compound & space group & case & functional & remark & result \\
\hline
4H-SiC & P63mc & interstitial H, 4H polytype, charge +1, Cs symmetry, local vibrational mode: the highest of 3, mainly a stretch of C-H & PBEsol at r2SCAN's lattice & - & ν_harm 2597 1/cm \\
TiSi & Pnma & free-standing 0.56 nm diameter [010] nanowire, 6 atoms per repeat, as Ti3Si3, 300 K, current along the wire & r2SCAN meta-GGA & not checked against measurements; magnetic here, unlike the bulk, perhaps spuriously & ballistic conductance Gb with EF shifted by -0.2 eV 1.23 G₀; ballistic conductance Gb with EF shifted by -0.1 eV 0.549 G₀; ballistic conductance Gb with EF shifted by +0.1 eV 1.07 G₀; ballistic conductance Gb with EF shifted by +0.2 eV 1.91 G₀ \\
bare W(110) & - & reaction Hf(NEtMe)4 → Hf(NEtMe)3* + NEtMe* (Hf(NEtMe)4 = tetrakis(ethylmethylamido)hafnium) at a full inhibitor layer of acetylacetone (enol) (bound by Hacac → C5H7O2* + ½ H2; 2.7 per nm²), 1.48 nm² cell, gas at 10 Pa & transition-state theory on rev-vdW-DF2//r2SCAN+rVV10 & not checked against measurements; from a constrained structure, not a true saddle; the final products' energy is unknown; with estimated vibrations & log10 of the net rate per site in s⁻¹ at 150 °C, ignoring competing reactions -74.2; log10 of the net rate per site in s⁻¹ at 250 °C, ignoring competing reactions -61.4; log10 of the net rate per site in s⁻¹ at 350 °C, ignoring competing reactions -52.6 \\
Al2O3 (amorphous, 7.2 surface F per nm²) & - & inhibitor layer of (dimethylamino)trimethylsilane (bound by SiMe3(NMe2) → SiMe3(NMe2)*), supercell area of 1.11 nm² & rev-vdW-DF2//r2SCAN+rVV10 & r2SCAN+rVV10 missed its lab check on layers' densities and losses; one more molecule would fit; one patch of a glass that a learned potential made; the slab has a lower form & ΔE per molecule added, θ = 0 → 0.9 nm⁻² -1.76 eV; ΔE per molecule added, θ = 0.9 → 1.8 nm⁻² -0.44 eV \\
a free-standing (111) film of 4 cation layers cut from non-polar orthorhombic (Pbcn) HfO2 & - & indexed on a 4.9 × 5.7 × 5.2 Å cell, bare & r2SCAN+rVV10 & not checked against measurements; it may have no barrier to the lower form; only metastable & surface energy (mean of both faces) 1.7 J/m2; energy with respect to the bulk monoclinic (P21/c) phase 761.3 meV per cation; E_rel with respect to the lowest minimum located for this film 77 meV per cation; absolute value of the vacuum-level discontinuity across the film 0.00 eV \\
amorphous W65C35 (a-W65C35) & - & melted and then quenched & DFT (PBEsol) & some light atoms bonded to each other; a learned potential made the glass & closest C···C contact 1.43 angstrom; minimum C–W pair distance r_min 1.97 angstrom; closest W···W contact 2.48 angstrom \\
C (carbon) & No. 227 & substitutional Al impurity (Al(C)), defect charge of -1 & PBEsol (partly with r2SCAN force constants) + T-matrix & not checked against measurements & resonance frequency for phonon scattering 11 THz \\
gaseous MoCl5(SMe)⁻ & - & doublet, anion of: pentachloro(methanethiolato)molybdenum & ωB97X-D3(BJ) & - & maximum Hirshfeld net spin (α − β) at any one chlorine centre 0.07; Hirshfeld spin population on the methanethiolato ligand -0.15 \\
amorphous phase of InGaZnO4 (270 K/ps quench) & - & In atom (neighbours O at 2.13, 2.13, 2.20 and 2.30 Å; H at 1.72 Å; nearest metal Zn at 3.19 Å; 1.72 Å from the defect) at interstitial H (charge -1; as H on metal; nearest metals In at 1.7 Å, Zn at 3.0 Å, Ga at 3.2 Å, Zn at 3.4 Å and Zn at 3.5 Å) & HSE06 ΔSCF on r2SCAN geometries & not checked against measurements; a learned potential made the glass; usually not the lowest form at this charge; without the cell's charged background, about 0.2 eV higher per unit of positive charge & In 3d chemical shift in binding energy, referenced to the average of all In sites in the defect-free film -0.14 eV \\
gaseous tricarbonyl(1,3-cyclohexadiene)ruthenium (Ru(chd)(CO)3) & - & C atom (bonded to H, 2 C and Ru; C-C 1.41 to 1.43 Å, C-Ru 2.19 Å; one of 2 alike), in the isolated-molecule limit & RPBE ΔSCF on r2SCAN+rVV10 geometries & its lab check passed, but lacked some of these elements & C 1s photoelectron peak position on a vacuum-referenced binding-energy scale calibrated with one experimental line 290.78 eV; ΔBE(C 1s) vs. gas-phase CH4 (reference C bonded to 4 H) -0.06 eV \\
the aqueous oxidation of the Ge-Si bond of GeH(GeH3)(SiH3)-SiH3 (a cluster model of SiGe) by HO2⁻ & - & 3 further explicit waters, etchant at 1 mol/L, an alternative to the lowest path found, multistep oxidation & PBE0-D3(BJ)/SMD//B3LYP-D4 & this method missed its lab check; ωB97M-V's barriers for Ge and SiGe are far above those from measured etch rates & Gibbs free energy barrier at 25 °C (largest rise from the reactants or any preceding minimum) 40.9 kJ mol⁻¹ \\
a-In-Ga-O (cation ratio In:Ga = 2:1) & - & O atom (bonded to 3 In; 3.98 Å from the defect) at interstitial H (charge +1; as a hydroxyl; nearest metals Ga at 2.5 Å, Ga at 2.6 Å, Ga at 2.6 Å, In at 2.8 Å and In at 2.9 Å) & r2SCAN meta-GGA & not checked against measurements; a learned potential made the glass; without the cell's charged background, about 0.2 eV higher per unit of positive charge; with the core hole its sign may differ & initial-state chemical shift of the O 1s binding energy from its mean in the defect-free film -0.33 eV; O 1s binding energy shift in the initial-state approximation, relative to the same atom without the defect -0.18 eV \\
H2SO4-mediated Si–N bond cleavage in the Si(NHSiH3)2F-NHSiH3 cluster model of SiN_x in water & - & 3 further explicit waters, etchant at 1 mol/L, its parts already together, a second alternative to the lowest path found, associative path & LC-ωPBE-D3(BJ)/SMD//B3LYP-D4 & this method missed its lab check; rough, as a constrained structure stands in for a saddle; ωB97M-V's Si-N barriers are far below those from measured etch rates & Gibbs free energy barrier at 25 °C (largest rise from the reactants or any preceding minimum) 38.4 kJ mol⁻¹ \\
amorphous In-Ga-Zn-O (In:Ga:Zn = 2:1:3) & - & O atom (bonded to 3 In and 1 Ga; 3.98 Å from the defect) at an O vacancy (charge 0; the missing O was bonded to 2 In and 1 Zn; nearest metals Zn at 1.7 Å, In at 1.9 Å, In at 2.1 Å, In at 3.3 Å and Zn at 3.5 Å) & HSE06 on r2SCAN geometries & such values missed their lab check; a learned potential made the glass; it may ionize in a larger cell & ¹⁷O quadrupolar coupling constant C_Q 2.30 MHz \\
α-cristobalite SiO2(101) with 4.9 single silanols per nm² & - & reaction O-GaMe2* + H → O-GaMe(CH2)* + H2 (hydrogen abstraction by a radical; following O-H* + GaMe3 → O-GaMe2* + CH4; the grafted Ga is bonded to one O and one OH of the surface), 1.63 nm² cell & r2SCAN+rVV10 & not checked against measurements & ΔE from infinitely separated reactants to infinitely separated products -0.15 eV; reaction energy ΔEr before product desorption, referenced to the separated reactants -0.23 eV; desorption energy of the gas-phase product 0.07 eV \\
cyclo[CCCH2CH2CCCH2CH2]* on Ir(211) & - & - & rev-vdW-DF2 & - & shortest adsorbate-to-substrate C–Ir bond distance 2.09 angstrom; longest C-C bond length in the adsorbate 1.59 angstrom \\
gas-phase reaction SiH3(NSi2H6) → SiH3 + NSi2H6 & - & NSi2H6: disilylamido & ωB97M(2)//PBE0-D3(BJ) & not checked against measurements & reaction enthalpy for bond cleavage at 298 K 463.2 kJ mol⁻¹ \\
Ru(C2H4)(a) → Ru(a) + C2H4(a) on the (10-11) face of ruthenium & - & - & harmonic transition-state theory on RPBE//rev-vdW-DF2 & DFT didn't follow the whole path & log10(kf/s⁻¹) at 200 °C 5.1; log10(kf/s⁻¹) at 300 °C 6.3; log10(kf/s⁻¹) at 400 °C 7.1; log10 of the site-normalized backward rate constant in s⁻¹ at unit coverages, 300 °C 8.8 \\
the reaction CH3CCCCH2* + O* → CH3CCCCH* + OH* on Mo(110) & - & - & RPBE//rev-vdW-DF2 & - & activation energy Ea (reference: reactants adsorbed separately) 1.40 eV \\
diffusion of the Sc self-interstitial along the Σ5 (210)[001] symmetric tilt grain boundary in L12 Al3Sc & - & - & DFT (PBEsol) & not checked against measurements; the defect's lowest form includes an antisite, and might come apart; a path might leave an antisite behind & migration energy along [001] 1.73 eV \\
gas-phase reaction IrCl(cod) → IrCl + cod & - & cod: 1,5-cyclooctadiene & a collision-limit estimate on r2SCAN-D4//PBE0-D3(BJ) & not checked against measurements; spin-orbit coupling is treated only roughly & upper limit of log10 k∞ (k∞ in s⁻¹) at 200 °C -29.3; upper limit of log10 k∞ (k∞ in s⁻¹) at 300 °C -20.8; upper limit of log10 k∞ (k∞ in s⁻¹) at 400 °C -14.8 \\
SiHCl adsorbed on the Si-terminated NbSi2(10-12) surface & - & - & RPBE//rev-vdW-DF2 & the same calculation in rev-vdW-DF2 missed its lab check & energy of formation from SiH4(g), HCl(g) and H2(g) -1.16 eV \\
(0001)-oriented β-Si3N4 with 6.0 OH and 6.0 NH surface species per nm² & - & band of the bend of NH bonded to two Si (mixed with the torsion of OH bonded to Si; bend of OH bonded to Si; the lower in wavenumber of 2 such; 9 modes per cell), simulation cell of 1.5 nm² & r2SCAN+rVV10 & such values missed their lab check in r2SCAN+rVV10 & ω_harm (lowest mode of the band) 807 1/cm; position of the band's highest-lying mode in the harmonic approximation 823 1/cm; harmonic vibrational frequency for an electric field normal to the surface 823 1/cm; infrared absorption wavenumber (harmonic approx., in-plane field) 812 1/cm \\
oxygen vacancy with incorporated fluorine near the interface of amorphous SiO2 on amorphous InGaZnO4, model 2 & - & in the amorphous SiO2, 1.7 Å away from interface 1 & r2SCAN meta-GGA & one site in one model; a nearby site is lower; a lower state of another sort isn't counted; not checked against measurements & F binding energy relative to interstitial F 5.4 Å into a-SiO2, positive if bound, EF at the CBM of a-InGaZnO4 4.25 eV \\
native oxide of Co metal (wurtzite CoO(0001) model, 5.7 bridging OH groups per nm²) & - & reaction [C2H3O2]* + MoCl5 → Cl* + [C2H3O2]MoCl4* at a full inhibitor layer of acetic acid (bound by AcOH + OH* → C2H3O2* + H2O; 5.7 per nm²), less one molecule per cell,, at a gas pressure of 10 Pa, in a 1.40 nm² simulation cell & transition-state theory on rev-vdW-DF2//r2SCAN+rVV10 & not checked against measurements; from a constrained structure, not a true saddle; its electronic state is in doubt; this method nearly closes the oxide's gap; with estimated vibrations & log10 of the rate constant from the adsorbed state in s⁻¹ at 400 °C 6.4 \\
conversion of cyclo[CCHCH2CH2CHCHCHCH]* to cyclo[CCHCH2CHCHCHCHCH]* + H* over IrSi(011) (Si-terminated, axes chosen so that b < a < c) & - & - & rev-vdW-DF2 & - & d(C–H) at the transition state for the bond being cleaved 1.48 angstrom; imaginary frequency of the transition state (magnitude, rigid slab) 708 1/cm; net Bader charge on the adsorbate in the activated complex -1.07 e; ΔE_ZPE‡ for the forward reaction -0.20 eV \\
an isolated pair of neutral Be and Kr atoms & - & lowest electronic state found & scalar-relativistic r2SCAN & - & energy of the highest occupied orbital at an internuclear distance of 2.4 Å -4.65 eV; energy of the highest occupied orbital at an internuclear distance of 2.6 Å -4.94 eV; energy of the highest occupied orbital at an internuclear distance of 2.8 Å -5.18 eV; energy of the highest occupied orbital at an internuclear distance of 3 Å -5.37 eV; energy of the highest occupied orbital at an internuclear distance of 3.25 Å -5.52 eV; energy of the highest occupied orbital at an internuclear distance of 3.5 Å -5.62 eV \\
diamond cubic elemental silicon & - & substitutional Sn impurity complexed with a substitutional Ga impurity (Sn(Si)–Ga(Si)), charge 0, spin 1/2, about C3v symmetry, nucleus: Ga with 3 Si at 2.36 to 2.37 Å and 1 Sn at 2.66 Å, part of the defect, 2.66 Å from the atom with the most spin & PBEsol on HSE06 geometries & probably depends on the cell's size; the isotropic part lacks core polarization & ⁶⁹Ga isotropic hyperfine coupling 11.1 MHz; dipolar hyperfine coupling T(⁶⁹Ga) (A∥ = A_iso + 2T) 24.0 MHz \\
gas-phase reaction SiF3(OSiH3) → SiF2(OSiH3) + F & - & - & a collision-limit estimate on r2SCAN-D4//PBE0-D3(BJ) & not checked against measurements & upper limit of log10 k∞ (k∞ in s⁻¹) at 200 °C -55.9; upper limit of log10 k∞ (k∞ in s⁻¹) at 300 °C -43.1; upper limit of log10 k∞ (k∞ in s⁻¹) at 400 °C -34.1 \\
CuS2 (copper disulphide) & No. 205 & r2SCAN lattice parameters and atomic positions & r2SCAN meta-GGA & - & ⟨vF⟩ 5.10 ×10⁵ m/s \\
SiH2Cl adsorbed on the NiSi (010) facet terminated by nickel and silicon (b axis shortest, c axis longest) & - & - & optB88-vdW//rev-vdW-DF2 & the same calculation in rev-vdW-DF2 missed its lab check; some starts fell apart, so it may be short-lived & energy of formation from SiH4(g), HCl(g) and H2(g) -1.75 eV \\
LaNi2AsN & Cmcm & r2SCAN structure, axes a < c < b & DFT (PBEsol) & - & specific Sharvin conductance, (111) plane 0.533 ×10¹⁵ S/m² \\